Computed values

We ran DFT-PBEsol on D022 Pd3V and found that its density of states within about 0.4 eV of the Fermi energy is 0.899 states/eV per atom, its spin polarization near EF is 13.00 % and its highest spin magnetic moment among all atomic sites is 0.302 μB.